Relaxed structures from a DFT study of Ru on Al's site in Al8SbAs7 (F-43m)

They can include metastable forms and reference structures, such as a clean host or a free molecule. Learned potentials proposed many of the starting structures, and made any amorphous part.

A periodic cell (Al31As28RuSb4, charge +1), relaxed in r2SCAN:
64
Lattice="0 11.485 0 -11.485 0 0 0 0 11.485" pbc="T T T"
Sb -11.481 0.003 0.001
Sb -5.74 5.746 -0.001
Al -4.298 1.429 1.433
Al -1.423 4.307 1.422
Al -10.055 7.186 1.433
Al -7.177 10.061 1.423
Al -9.987 1.498 1.487
Al -7.234 4.249 1.484
Al -4.245 7.239 1.485
Al -1.487 9.997 1.493
As -5.738 2.882 2.871
As -0.001 2.871 2.865
As -8.601 5.746 2.871
As -2.865 5.738 2.85
As -5.746 8.618 2.85
As -0.007 8.618 2.877
As -8.614 11.483 2.865
As -2.865 11.477 2.877
Al -7.236 1.497 4.239
Al -9.986 4.249 4.239
Al -1.497 7.206 4.242
Al -4.278 9.987 4.242
Al -1.425 1.424 4.301
Al -4.272 4.311 4.3
Al -7.172 7.212 4.301
Al -10.061 10.059 4.301
Sb -5.74 0.009 5.735
As -8.602 2.882 5.737
As -2.869 2.857 5.726
Sb -11.474 5.745 5.734
As -8.627 8.615 5.725
As -0.008 11.476 5.736
As -5.693 5.79 5.777
As -2.926 8.558 5.801
Al -10.052 1.431 7.157
Al -4.247 1.493 7.231
Al -1.484 4.236 7.19
Al -7.175 4.309 7.194
Al -9.99 7.237 7.231
Ru -4.313 7.171 7.201
Al -7.247 9.998 7.19
Al -1.428 10.056 7.202
As -8.606 0.003 8.613
As -2.862 0.01 8.61
As -11.48 2.877 8.613
As -5.744 2.865 8.606
As -8.62 5.739 8.606
As -2.897 5.78 8.571
As -11.475 8.621 8.61
As -5.704 8.588 8.573
Al -7.173 1.436 10.05
Al -1.484 1.495 9.992
Al -4.272 4.239 9.993
Al -7.246 7.212 9.992
Al -9.988 10 9.992
Al -10.049 4.311 10.051
Al -1.418 7.213 10.055
Al -4.27 10.067 10.056
As -5.743 0 11.474
As -8.61 2.873 11.474
As -2.863 2.876 11.478
As 0 5.742 11.474
As -8.607 8.621 11.478
As -2.864 8.62 11.482

A periodic cell (Al31As28RuSb4, charge -3, atomic moments summing to 1.5 μB), relaxed in r2SCAN:
64
Lattice="0 11.485 0 -11.485 0 0 0 0 11.485" pbc="T T T"
As -5.741 0.015 0.009
As -2.864 2.866 0.009
As -11.468 5.742 0.009
As -8.617 8.62 0.008
Al -4.296 1.444 1.431
Al -1.438 4.313 1.436
Al -10.039 7.188 1.431
Al -7.171 10.046 1.435
Al -9.994 1.49 1.491
Al -7.227 4.258 1.495
Al -4.258 7.226 1.479
Al -1.504 9.979 1.495
As -2.872 0.021 2.856
As -5.733 2.872 2.866
As -0.005 2.869 2.872
As -2.876 5.736 2.875
As -8.613 5.751 2.866
As -11.463 8.612 2.856
As -5.748 8.608 2.875
As -8.615 11.478 2.871
Al -1.499 7.266 4.244
Al -4.219 9.986 4.244
Al -1.44 1.429 4.319
Al -7.231 1.491 4.251
Al -9.994 4.254 4.251
Al -10.055 10.044 4.319
Al -4.358 4.349 4.356
Al -7.135 7.125 4.356
As -11.473 0.011 5.744
As -8.612 2.872 5.732
As -2.867 2.881 5.738
Sb -0.019 5.734 5.741
As -8.602 8.617 5.738
As -2.822 8.662 5.677
Sb -5.751 11.466 5.74
As -5.685 5.799 5.825
Al -7.138 4.346 7.131
Ru -4.21 7.271 7.111
Al -1.455 10.029 7.135
Al -10.043 1.44 7.155
Al -4.256 1.492 7.229
Al -9.992 7.228 7.228
Al -1.528 4.274 7.294
Al -7.209 9.956 7.294
As -8.621 0.016 8.611
As -11.467 2.862 8.61
As -5.747 2.881 8.611
As -8.603 5.738 8.61
As -2.94 5.78 8.572
As -5.701 8.543 8.569
As -0.02 8.602 8.608
As -2.881 11.465 8.608
Al -7.169 1.434 10.045
Al -1.504 1.486 9.978
Al -10.05 4.315 10.044
Al -4.2 4.262 9.959
Al -1.473 7.112 10.017
Al -7.22 7.285 9.957
Al -9.999 9.979 9.978
Al -4.371 10.011 10.017
As -8.61 2.874 11.48
Sb -5.75 5.735 11.454
As -2.873 8.611 11.466
Sb -0.004 11.48 11.48

A periodic cell (Al31As28RuSb4, charge -3, atomic moments summing to 2.3 μB), relaxed in r2SCAN:
64
Lattice="0 11.485 0 -11.485 0 0 0 0 11.485" pbc="T T T"
As -5.744 0.011 0.007
Sb 0.001 0 0.002
As -2.862 2.867 0.003
As -11.472 5.74 0.007
As -8.617 8.623 0.002
Al -4.292 1.44 1.431
Al -1.446 4.303 1.442
Al -10.044 7.192 1.431
Al -7.18 10.037 1.442
Al -9.977 1.506 1.498
Al -7.243 4.241 1.497
Al -4.243 7.241 1.5
Al -1.507 9.977 1.506
As -2.87 0.022 2.861
As -5.73 2.863 2.852
As -0.004 2.872 2.865
As -2.866 5.741 2.874
As -8.621 5.754 2.852
As -11.462 8.614 2.861
As -5.743 8.618 2.874
As -8.612 11.479 2.865
Al -7.241 1.503 4.235
Al -9.981 4.243 4.235
Al -1.446 1.442 4.306
Al -4.337 4.317 4.318
Al -7.167 7.146 4.318
Al -1.511 7.279 4.252
Al -10.042 10.038 4.307
Al -4.205 9.973 4.252
As -11.474 0.011 5.731
As -8.613 2.871 5.738
As -2.868 2.881 5.736
As -5.742 5.742 5.737
Sb -0.003 5.74 5.735
As -8.603 8.616 5.736
As -2.869 8.615 5.745
Sb -5.744 11.482 5.735
Al -7.164 4.32 7.142
Al -1.45 10.034 7.138
Al -10.042 1.441 7.164
Al -4.242 1.498 7.239
Al -9.986 7.242 7.24
Ru -4.304 7.18 7.153
Al -1.511 4.257 7.277
Al -7.227 9.973 7.277
As -8.618 0.025 8.61
As -11.459 2.865 8.61
As -5.74 2.884 8.607
As -8.6 5.744 8.608
As -2.881 5.763 8.602
As -5.721 8.603 8.602
As -0.011 8.618 8.608
As -2.866 11.473 8.608
Al -7.172 1.444 10.036
Al -1.5 1.498 9.974
Al -10.041 4.312 10.036
Al -4.204 4.258 9.967
Al -1.45 7.144 10.037
Al -7.225 7.28 9.967
Al -9.986 9.985 9.974
Al -4.34 10.034 10.037
As -8.61 2.874 11.464
Sb -5.743 5.74 11.475
As -2.869 8.614 11.471

A periodic cell (Al31As28RuSb4, charge -2, atomic moments summing to 0.7 μB), relaxed in r2SCAN:
64
Lattice="0 11.485 0 -11.485 0 0 0 0 11.485" pbc="T T T"
Sb -5.759 5.724 0.002
As -2.866 8.621 -0.001
Al -4.301 1.444 1.414
Al -1.434 4.313 1.419
Al -10.039 7.182 1.416
Al -7.172 10.046 1.422
Al -9.996 1.488 1.482
Al -7.247 4.24 1.498
Al -4.255 7.227 1.478
Al -1.487 9.993 1.49
As -2.861 0.034 2.837
As -11.452 8.618 2.844
As -5.744 2.858 2.861
As -0.004 2.871 2.861
As -8.621 5.743 2.87
As -2.873 5.733 2.859
As -5.746 8.61 2.86
As -8.614 11.477 2.861
Al -1.501 7.271 4.211
Al -4.214 9.998 4.204
Al -1.435 1.435 4.309
Al -7.235 1.48 4.252
Al -10.007 4.252 4.255
Al -4.359 4.343 4.325
Al -7.122 7.122 4.336
Al -10.043 10.043 4.313
As -11.467 0.014 5.731
As -8.612 2.874 5.731
As -2.884 2.879 5.719
Sb -0.031 5.751 5.729
As -8.594 8.597 5.725
As -2.823 8.678 5.656
Sb -5.734 11.459 5.727
As -5.662 5.796 5.823
Al -7.136 4.34 7.127
Ru -4.191 7.279 7.124
Al -1.446 10.045 7.126
Al -10.042 1.438 7.151
Al -4.256 1.488 7.221
Al -1.571 4.304 7.25
Al -9.996 7.228 7.22
Al -7.17 9.919 7.255
As -5.756 2.866 8.601
As -0.013 2.886 8.588
As -8.607 5.733 8.597
As -3.005 5.801 8.613
As -5.657 8.501 8.611
As -0.024 8.604 8.594
As -8.601 11.465 8.591
As -2.876 11.468 8.599
Al -7.178 1.421 10.035
Al -1.499 1.486 9.969
Al -4.252 4.24 9.989
Al -10.059 4.314 10.031
Al -7.223 7.241 9.977
Al -1.48 7.15 10.025
Al -10.002 9.976 9.968
Al -4.334 10.021 10.033
As -5.744 0.009 11.478
As -8.622 2.866 11.464
As -2.861 2.865 11.479
As -11.478 5.744 11.472
As -8.614 8.618 11.474
Sb -11.483 11.482 11.466

A periodic cell (Al31As28RuSb4, charge -2, atomic moments summing to 2.1 μB), relaxed in r2SCAN:
64
Lattice="0 11.485 0 -11.485 0 0 0 0 11.485" pbc="T T T"
As -5.742 0.019 0.006
As -2.863 2.867 0.006
As -11.464 5.742 0.006
As -8.617 8.621 0.006
Al -4.299 1.437 1.43
Al -1.431 4.316 1.428
Al -10.047 7.185 1.43
Al -7.168 10.053 1.428
Al -9.99 1.494 1.485
Al -7.226 4.258 1.485
Al -4.252 7.232 1.486
Al -1.499 9.985 1.49
As -2.869 0.012 2.861
As -5.735 2.869 2.858
As -0.003 2.87 2.867
As -8.615 5.749 2.858
As -2.869 5.737 2.871
As -11.472 8.614 2.861
As -5.747 8.615 2.87
As -8.613 11.482 2.867
Al -7.227 1.492 4.247
Al -9.992 4.257 4.246
Al -1.436 1.431 4.313
Al -4.343 4.33 4.33
Al -7.154 7.141 4.33
Al -1.508 7.267 4.257
Al -10.053 10.048 4.313
Al -4.216 9.976 4.257
As -11.474 0.01 5.737
As -8.614 2.87 5.732
As -2.868 2.877 5.733
Sb -0.01 5.739 5.737
As -8.607 8.616 5.733
As -2.873 8.61 5.742
Sb -5.744 11.472 5.737
As -5.722 5.762 5.759
Al -7.151 4.333 7.132
Al -1.449 10.035 7.132
Al -10.047 1.437 7.159
Al -4.251 1.489 7.228
Al -9.994 7.233 7.228
Ru -4.291 7.193 7.178
Al -1.506 4.256 7.267
Al -7.228 9.978 7.267
As -8.621 0.02 8.61
As -11.464 2.863 8.61
As -5.74 2.882 8.606
As -8.602 5.743 8.606
As -2.874 5.752 8.603
As -5.732 8.61 8.603
As -0.012 8.612 8.608
As -2.872 11.472 8.608
Al -7.166 1.44 10.042
Al -1.495 1.489 9.98
Al -10.044 4.317 10.042
Al -4.209 4.262 9.97
Al -1.446 7.136 10.037
Al -7.222 7.275 9.97
Al -9.994 9.989 9.981
Al -4.348 10.038 10.037
As -8.608 2.876 11.475
Sb -5.742 5.743 11.465
As -2.871 8.613 11.468
Sb -0.002 11.483 11.481

A periodic cell (Al31As28RuSb4, atomic moments summing to 0.7 μB), relaxed in r2SCAN:
64
Lattice="0 11.485 0 -11.485 0 0 0 0 11.485" pbc="T T T"
Sb -5.747 5.739 0.001
Al -4.302 1.434 1.42
Al -1.432 4.312 1.419
Al -10.047 7.181 1.419
Al -7.17 10.052 1.419
Al -9.989 1.493 1.481
Al -7.237 4.247 1.489
Al -4.248 7.234 1.482
Al -1.486 9.996 1.477
As -2.857 0.017 2.846
As -11.465 8.625 2.845
As -5.735 2.882 2.873
As 0.001 2.876 2.857
As -8.6 5.749 2.874
As -2.861 5.746 2.857
As -5.738 8.621 2.857
As -8.608 11.483 2.857
Al -7.23 1.491 4.242
Al -9.992 4.253 4.242
Al -1.479 7.252 4.221
Al -4.233 10.004 4.221
Al -1.425 1.434 4.294
Al -4.291 4.333 4.319
Al -7.148 7.191 4.321
Al -10.05 10.058 4.294
As -11.474 0.01 5.721
As -8.606 2.877 5.73
As -2.873 2.862 5.723
Sb -0.003 5.75 5.727
As -8.622 8.61 5.721
As -2.864 8.62 5.718
Sb -5.735 11.479 5.727
As -5.704 5.776 5.826
Al -10.046 1.436 7.15
Al -1.424 10.059 7.142
Al -4.252 1.487 7.226
Al -7.178 4.304 7.186
Al -1.514 4.263 7.203
Al -9.995 7.232 7.226
Ru -4.276 7.209 7.157
Al -7.22 9.966 7.202
As -5.751 2.855 8.608
As -0.006 2.878 8.596
As -8.629 5.73 8.607
As -2.961 5.758 8.58
As -5.724 8.524 8.582
As -0.007 8.619 8.594
As -8.603 11.475 8.596
As -2.864 11.476 8.594
Al -7.179 1.421 10.043
Al -1.494 1.49 9.976
Al -4.272 4.229 9.997
Al -10.063 4.304 10.044
Al -7.255 7.21 9.994
Al -1.451 7.187 10.022
Al -9.992 9.988 9.976
Al -4.294 10.033 10.024
Sb -11.48 0.001 11.469
As -8.613 2.87 11.468
As -2.864 2.867 11.478
As -0.009 5.745 11.464
As -8.613 8.619 11.478
As -2.867 8.614 11.472
As -5.738 11.476 11.463

A periodic cell (Al63As56RuSb8, charge -1, atomic moments summing to 1.4 μB), relaxed in r2SCAN:
128
Lattice="-11.485 0 11.485 0 11.485 11.485 -11.485 11.485 0" pbc="T T T"
As -2.877 2.879 0.005
As -8.606 8.612 0.006
As -0.059 2.842 2.844
As -8.641 11.432 2.846
As -2.878 0.004 2.881
As -5.735 2.874 2.875
As -2.881 5.75 2.876
As -8.612 5.751 2.874
As -11.48 8.611 2.879
As -5.737 8.608 2.876
Al -4.306 4.316 4.318
Al -7.17 7.18 4.317
Al -10.037 10.049 4.309
Al -12.927 12.934 4.311
Sb -11.488 5.744 5.744
As -5.742 5.745 5.745
As -8.611 8.608 5.749
Sb -17.226 11.481 5.746
As -11.492 11.481 5.733
As -8.626 14.345 5.726
As -8.611 2.873 5.753
As -2.88 2.874 5.751
As -2.862 8.62 5.762
Al -7.169 4.316 7.181
Al -9.986 7.239 7.237
Al -4.308 7.177 7.178
Al -7.23 9.986 7.238
Al -12.914 10.054 7.168
Al -10.061 12.911 7.16
Al -15.733 12.984 7.239
Al -12.983 15.741 7.236
As -11.482 2.879 8.61
As -5.735 2.875 8.608
As -8.611 5.751 8.607
As -2.862 5.762 8.623
As -11.494 8.611 8.613
As -5.725 8.62 8.624
As -20.089 11.488 8.61
As -14.359 11.475 8.612
As -8.617 11.488 8.608
As -2.844 11.489 8.643
As -11.483 14.355 8.609
As -5.755 14.354 8.608
As -8.616 17.217 8.608
Al -10.036 4.308 10.046
Al -7.228 7.234 9.991
Al -9.991 9.986 9.987
Al -18.66 12.935 10.046
Al -12.984 12.98 9.987
Al -15.734 15.743 9.988
Al -12.915 7.166 10.057
Al -15.802 10.054 10.057
Al -4.3 10.061 10.065
Al -7.178 12.913 10.051
Al -10.057 15.794 10.051
Al -12.908 18.673 10.064
As -8.642 2.842 11.43
Sb -17.225 5.745 11.484
As -11.491 5.728 11.48
As -14.358 8.611 11.477
As -8.617 8.606 11.489
As -17.238 11.481 11.479
Sb -11.489 11.482 11.482
As -5.745 11.489 11.49
As -14.363 14.355 11.488
As -8.613 14.358 11.482
Sb -17.228 17.225 11.499
As -11.481 17.227 11.49
As -14.327 20.128 11.492
Sb -22.859 11.6 11.599
Al -12.926 4.308 12.936
Al -10.061 7.156 12.911
Al -18.661 10.049 12.935
Al -7.178 10.048 12.914
Al -15.81 12.91 12.91
Al -4.304 12.919 12.92
Al -18.758 15.695 12.944
Al -12.92 15.794 12.913
Al -10.051 18.669 12.919
Al -15.734 7.239 12.986
Al -12.983 9.986 12.98
Al -9.992 12.978 12.979
Al -7.234 15.736 12.983
Al -15.721 18.733 12.973
Al -12.935 21.523 12.988
Ru -21.401 13.059 13.056
As -8.626 5.723 14.344
As -17.242 14.345 14.344
As -11.482 8.607 14.355
As -5.755 8.605 14.354
As -14.361 11.488 14.355
As -8.612 11.481 14.358
As -11.489 14.358 14.358
As -14.362 17.217 14.354
Al -12.98 7.234 15.742
Al -15.732 9.987 15.741
Al -18.758 12.944 15.696
Al -7.234 12.982 15.738
Al -21.512 15.694 15.696
Al -9.987 15.736 15.737
Al -12.982 18.719 15.728
Al -15.739 21.47 15.728
Al -10.056 10.049 15.793
Al -12.919 12.913 15.794
Al -15.814 15.782 15.781
Al -18.675 18.638 15.78
As -8.616 8.605 17.216
Sb -17.228 11.496 17.228
As -11.48 11.488 17.227
As -14.363 14.354 17.216
Sb -22.958 17.225 17.227
As -17.236 17.219 17.221
As -14.361 20.094 17.231
Al -18.675 15.781 18.641
Al -12.906 10.062 18.673
Al -10.051 12.918 18.669
Al -15.721 12.975 18.735
Al -12.984 15.727 18.718
Al -21.483 18.733 18.734
Al -15.801 18.652 18.655
Al -18.728 21.469 18.718
As -14.361 17.228 20.096
As -22.964 20.127 20.13
As -17.225 20.094 20.096
Al -12.936 12.986 21.52
Al -15.739 15.727 21.473
Al -18.728 18.718 21.474
Al -21.469 21.523 21.523

A periodic cell (Al63As56RuSb8, charge +1), relaxed in r2SCAN:
128
Lattice="-11.485 0 11.485 0 11.485 11.485 -11.485 11.485 0" pbc="T T T"
As -2.88 2.873 0.009
Sb -5.74 5.74 0.001
As -2.88 0.009 2.872
As -5.74 2.871 2.871
As -8.614 5.743 2.87
As -2.873 5.738 2.878
As -5.753 8.617 2.876
Al -4.317 4.308 4.31
Al -7.178 7.17 4.307
Al -10.083 10.041 4.319
Al -12.929 12.893 4.32
Sb -5.743 0.002 5.74
As -8.614 2.871 5.745
As -2.869 2.876 5.736
Sb -11.482 5.741 5.741
As -5.743 5.745 5.742
Sb -0.008 5.737 5.737
As -14.357 8.613 5.749
As -8.609 8.617 5.733
As -11.487 11.487 5.748
Sb -5.747 11.479 5.737
As -2.87 8.615 5.751
As -8.613 14.36 5.761
Al -7.175 4.308 7.168
Al -9.999 7.239 7.236
Al -4.311 7.174 7.174
Al -7.242 9.992 7.244
Al -12.92 10.05 7.177
Al -10.055 12.917 7.182
Al -15.732 12.972 7.238
Al -12.978 15.729 7.244
As -8.611 0.007 8.604
As -11.476 2.873 8.602
As -5.75 2.877 8.617
As -14.356 5.749 8.613
As -8.607 5.737 8.614
As -2.869 5.752 8.615
As -17.22 8.612 8.613
As -11.492 8.616 8.613
As -5.734 8.615 8.614
As -0.007 8.629 8.63
As -14.355 11.479 8.613
As -8.616 11.491 8.618
As -2.857 11.475 8.627
As -11.48 14.355 8.617
As -5.745 14.356 8.614
As -8.614 17.225 8.612
Al -10.079 4.323 10.039
Al -12.92 7.179 10.048
Al -7.24 7.243 9.993
Al -9.993 9.991 9.991
Al -15.792 10.05 10.048
Al -18.651 12.893 10.041
Al -12.978 12.977 9.991
Al -15.726 15.73 9.992
Al -4.315 10.058 10.061
Al -7.176 12.92 10.053
Al -10.049 15.793 10.052
Al -12.91 18.655 10.06
Sb -5.749 5.735 11.477
As -11.486 5.751 11.483
As -14.355 8.616 11.476
As -8.615 8.616 11.491
As -2.854 8.629 11.478
As -17.222 11.485 11.481
Sb -11.483 11.487 11.484
As -5.749 11.487 11.486
As -20.13 14.33 11.517
As -14.354 14.354 11.49
As -8.614 14.356 11.48
As -11.483 17.219 11.485
As -8.612 20.087 11.49
Sb -22.904 11.559 11.552
Al -12.93 4.325 12.891
Al -10.055 7.182 12.915
Al -18.65 10.042 12.888
Al -7.176 10.054 12.918
Al -15.788 12.915 12.914
Al -4.323 12.917 12.916
Al -12.917 15.793 12.918
Al -10.053 18.645 12.914
Al -15.732 7.242 12.97
Al -12.977 9.992 12.975
Ru -21.444 13.007 13.012
Al -9.99 12.98 12.978
Al -18.719 15.736 13.012
Al -7.238 15.731 12.977
Al -15.731 18.724 12.98
Al -12.975 21.479 13.012
As -20.124 11.515 14.332
As -22.938 14.33 14.326
As -8.61 5.763 14.359
As -11.478 8.618 14.354
As -5.744 8.615 14.354
As -14.351 11.491 14.353
As -8.614 11.482 14.355
As -17.206 14.361 14.356
As -11.49 14.356 14.354
As -14.356 17.224 14.354
As -11.478 20.086 14.356
Al -12.977 7.244 15.729
Al -15.726 9.993 15.727
Al -18.719 13.018 15.734
Al -7.238 12.979 15.731
Al -21.441 15.737 15.735
Al -9.992 15.73 15.73
Al -12.986 18.716 15.739
Al -15.736 21.47 15.738
Al -10.05 10.054 15.793
Al -12.915 12.92 15.792
Al -15.789 15.802 15.801
Al -18.651 18.667 15.801
As -8.613 8.614 17.224
As -11.482 11.487 17.22
As -14.354 14.356 17.223
As -17.227 17.227 17.228
Al -10.052 12.917 18.647
Al -12.908 10.059 18.654
Al -15.728 12.985 18.725
Al -12.985 15.739 18.718
Al -18.653 15.801 18.665
Al -21.472 18.726 18.723
Al -15.796 18.657 18.658
Al -18.714 21.469 18.717
Al -12.978 13.015 21.475
Al -15.734 15.737 21.469
Al -18.714 18.715 21.469
Al -21.442 21.479 21.479

A periodic cell (Al63As56RuSb8, atomic moments summing to 0.7 μB), relaxed in r2SCAN:
128
Lattice="-11.485 0 11.485 0 11.485 11.485 -11.485 11.485 0" pbc="T T T"
As -2.871 2.874 0.002
As -2.867 0.005 2.871
As -5.731 2.87 2.872
As -8.611 5.743 2.874
As -5.745 8.609 2.875
As -8.66 11.413 2.921
Al -4.298 4.307 4.308
Al -7.168 7.166 4.314
Al -12.885 12.907 4.285
Al -10.065 9.998 4.357
As -8.611 2.872 5.742
As -5.731 5.737 5.742
As -14.361 8.611 5.748
As -2.861 8.613 5.75
As -11.488 11.475 5.746
Sb -5.744 11.484 5.742
As -14.338 14.347 5.723
As -8.598 8.591 5.761
As -8.62 14.35 5.753
Al -7.171 4.311 7.168
Al -9.999 7.238 7.236
Al -4.304 7.174 7.174
Al -7.231 9.987 7.247
Al -12.926 10.054 7.177
Al -10.059 12.908 7.176
Al -15.731 12.98 7.231
Al -12.977 15.727 7.234
As -5.754 2.871 8.615
As -2.866 5.747 8.613
As -8.601 5.759 8.591
As -11.496 8.617 8.611
As -5.722 8.616 8.62
As -14.367 11.479 8.616
As -8.614 11.487 8.616
As -11.484 14.35 8.615
As -5.749 14.352 8.615
As -8.617 17.216 8.614
As -11.482 20.117 8.634
Al -10.073 4.361 10
Al -12.93 7.187 10.048
Al -7.232 7.242 9.989
Al -9.995 9.99 9.99
Al -12.987 12.976 9.992
Al -15.734 15.732 9.987
Al -15.818 10.063 10.058
Al -4.295 10.056 10.058
Al -18.694 12.928 10.056
Al -7.175 12.913 10.056
Al -10.059 15.791 10.054
Al -12.911 18.662 10.056
As -8.7 2.919 11.448
Sb -5.746 5.738 11.484
As -11.493 5.76 11.466
As -14.371 8.621 11.477
As -8.612 8.617 11.487
As -17.261 11.49 11.489
Sb -11.49 11.483 11.485
As -5.735 11.484 11.483
As -14.365 14.353 11.491
As -8.616 14.355 11.481
As -11.488 17.223 11.487
Sb -5.745 17.222 11.486
As -14.328 20.118 11.487
As -8.618 20.086 11.494
Sb -22.871 11.591 11.586
Al -12.898 4.305 12.896
Al -10.06 7.179 12.906
Al -18.678 10.04 12.926
Al -7.172 10.056 12.913
Al -15.815 12.914 12.912
Al -4.306 12.916 12.915
Al -12.924 15.792 12.916
Al -10.057 18.65 12.922
Al -15.731 7.231 12.978
Al -12.989 9.992 12.976
Ru -21.33 12.992 13.018
Al -9.994 12.976 12.978
Al -18.755 15.73 12.973
Al -7.237 15.728 12.981
Al -15.726 18.728 12.976
Al -12.94 21.498 12.997
As -14.344 5.728 14.349
As -22.907 14.302 14.266
As -17.252 14.348 14.345
As -8.619 5.761 14.351
As -11.484 8.615 14.35
As -5.747 8.614 14.352
As -14.367 11.492 14.351
As -8.614 11.479 14.355
As -11.493 14.356 14.354
As -14.369 17.214 14.355
As -11.482 20.081 14.367
Al -12.974 7.232 15.729
Al -15.731 9.987 15.735
Al -18.751 12.967 15.726
Al -7.234 12.978 15.73
Al -21.457 15.709 15.703
Al -9.994 15.732 15.732
Al -12.994 18.711 15.733
Al -15.731 21.473 15.73
Al -10.059 10.055 15.791
Al -12.923 12.916 15.789
Al -15.82 15.786 15.785
Al -18.661 18.66 15.793
As -8.617 8.616 17.218
As -11.488 11.488 17.223
Sb -5.741 11.483 17.224
As -14.369 14.355 17.211
Sb -22.962 17.211 17.214
As -17.235 17.225 17.225
Sb -11.491 17.227 17.224
Al -10.057 12.924 18.649
Al -12.909 10.057 18.663
Al -15.723 12.978 18.731
Al -12.996 15.735 18.707
Al -18.662 15.79 18.657
Al -21.473 18.724 18.724
Al -15.805 18.659 18.657
Al -18.725 21.476 18.718
As -14.327 11.488 20.121
As -8.618 11.495 20.088
As -11.484 14.371 20.077
As -14.363 17.235 20.094
As -17.231 20.1 20.099
Al -12.94 13.001 21.498
Al -15.735 15.732 21.471
Al -18.725 18.716 21.475
Al -21.459 21.502 21.503

A periodic cell (Al31As28RuSb4, charge +2, net moment 1 μB), relaxed in HSE06:
64
Lattice="0 11.485 0 -11.485 0 0 0 0 11.485" pbc="T T T"
Sb -11.423 0.076 0.038
As -8.69 2.81 0.042
As -2.881 2.863 0.002
As -8.636 8.616 -0.001
Al -4.327 1.432 1.424
Al -1.436 4.314 1.38
Al -10.067 7.173 1.423
Al -7.185 10.061 1.378
Ru -9.993 1.506 1.535
Al -7.265 4.234 1.541
Al -4.216 7.275 1.49
Al -1.49 10.009 1.511
As -8.651 0.04 2.838
As -11.458 2.848 2.839
As -2.889 0.011 2.856
As -5.73 2.877 2.865
As -2.88 5.713 2.855
As -8.623 5.769 2.864
As -5.787 8.616 2.853
As -0.003 8.611 2.856
Al -7.246 1.544 4.241
Al -9.957 4.254 4.242
Al -1.505 7.253 4.237
Al -4.243 9.992 4.236
Al -1.454 1.41 4.312
Al -4.328 4.312 4.316
Al -7.188 7.17 4.317
Al -10.088 10.044 4.312
As -0.009 0.005 5.732
As -2.877 2.877 5.724
As -5.749 5.749 5.737
Sb -0.017 5.734 5.722
As -8.624 8.621 5.724
As -2.886 8.613 5.736
Sb -5.771 11.483 5.722
As -8.618 2.882 5.758
Al -10.063 1.435 7.159
Al -4.246 1.505 7.236
Al -7.175 4.326 7.172
Al -1.508 4.257 7.226
Al -9.995 7.249 7.235
Al -4.323 7.177 7.163
Al -7.244 9.988 7.228
Al -1.439 10.059 7.156
As -8.619 0.016 8.589
As -11.483 2.88 8.589
As -5.774 2.882 8.628
As -8.621 5.728 8.625
As -2.874 5.765 8.6
As -5.735 8.624 8.6
As -0.017 8.637 8.612
As -2.862 11.482 8.614
Al -7.186 1.402 10.048
Al -1.493 1.535 9.976
Al -10.095 4.313 10.047
Al -4.213 4.254 9.98
Al -1.43 7.18 10.039
Al -7.246 7.277 9.978
Al -9.965 10.005 9.976
Al -4.321 10.067 10.039
As -5.744 0.007 11.472
Sb -5.798 5.705 11.459
As -0.007 5.755 11.471
As -2.86 8.639 11.451

A periodic cell (Al31As28RuSb4, charge +1), relaxed in HSE06:
64
Lattice="0 11.485 0 -11.485 0 0 0 0 11.485" pbc="T T T"
Sb -11.427 0.072 0.04
As -8.683 2.817 0.046
Al -4.324 1.435 1.423
Al -1.451 4.324 1.388
Al -10.064 7.176 1.423
Al -7.175 10.047 1.388
Ru -9.997 1.502 1.537
Al -7.257 4.242 1.507
Al -4.261 7.238 1.47
Al -1.495 10.004 1.506
As -8.644 0.038 2.836
As -11.461 2.855 2.836
As -2.884 0.014 2.859
As -5.732 2.885 2.86
As -2.875 5.741 2.863
As -8.614 5.767 2.859
As -5.758 8.623 2.862
As -0.001 8.615 2.859
Al -7.24 1.543 4.239
Al -9.956 4.258 4.239
Al -1.505 7.245 4.239
Al -4.254 9.994 4.239
Al -1.455 1.414 4.311
Al -4.318 4.32 4.307
Al -7.179 7.181 4.306
Al -10.084 10.044 4.311
Sb -5.757 0.002 5.722
As -0.009 0.005 5.733
As -2.878 2.877 5.726
As -5.75 5.749 5.736
Sb -0.012 5.742 5.722
As -8.622 8.62 5.726
As -2.88 8.619 5.74
As -8.617 2.881 5.753
Al -10.064 1.434 7.159
Al -4.264 1.505 7.234
Al -7.178 4.32 7.175
Al -1.508 4.259 7.224
Al -9.994 7.234 7.234
Al -4.32 7.179 7.165
Al -7.24 9.991 7.224
Al -1.441 10.058 7.162
As -8.617 0.014 8.589
As -2.867 -0.001 8.616
As -5.769 2.875 8.618
As 0 2.882 8.589
As -8.624 5.729 8.618
As -2.881 5.757 8.605
As -5.742 8.618 8.605
As -0.015 8.632 8.616
Al -7.19 1.41 10.046
Al -1.499 1.539 9.979
Al -10.089 4.309 10.046
Al -4.266 4.259 9.979
Al -7.24 7.233 9.979
Al -1.444 7.182 10.045
Al -9.959 10 9.979
Al -4.317 10.055 10.045
As -5.745 0.005 11.472
As -2.891 2.877 11.48
Sb -5.767 5.732 11.476
As -0.008 5.754 11.472
As -8.621 8.608 11.48
As -2.864 8.634 11.472
